Crystal & Method & Interfacial dipole [eV] \\
\hline
Fm-3m Th(111) on Fm-3m LaP(100) & r2SCAN+rVV10 & 0.17 \\
BaTiO$_{3}$ (11$\bar{2}$0) (R3m) on a MgAs$_{4}$ (100) (P4$_{1}$2$_{1}$2) substrate & r2SCAN+rVV10 & -0.46 \\
TiW (100) (Fd$\bar{3}$m) [bcc (100)] on a SiO$_{2}$ (01$\bar{1}$1) (P3$_{2}$21) substrate & r2SCAN+rVV10 & -0.19 \\
vertical GeH/PtTeSe heterostructure of monolayers & r2SCAN+rVV10 & -0.105 \\
La$_{2}$O$_{2}$Se (0001) (P$\bar{3}$m1) on an InN (0001)A (P6$_{3}$mc) substrate & r2SCAN+rVV10 & -1.13 \\
vertical SnS/BiITe heterostructure of monolayers & r2SCAN+rVV10 & -0.014 \\
Cu$_{3}$NbSe$_{4}$ (110) (P$\bar{4}$3m) on a Rb$_{2}$O (110) (Fm$\bar{3}$m) substrate & r2SCAN+rVV10 & 2.66 \\
Fd-3m Mg2GeO4(110) on Amm2 KNbO3(010) & r2SCAN+rVV10 & 0.29 \\
TaAs (001) (I4$_{1}$md) on a RuGe (100) (P2$_{1}$3) substrate & r2SCAN+rVV10 & -0.36 \\
vertical PbI$_{2}$/phosphorene heterostructure of monolayers & r2SCAN+rVV10 & -0.077 \\
TaP (001) (I4$_{1}$md) on an InGaP$_{2}$ (100) (P$\bar{4}$m2) [zincblende (110)] substrate & r2SCAN+rVV10 & -0.61 \\
BiOBr on SnSe2 & r2SCAN+rVV10 & -0.057 \\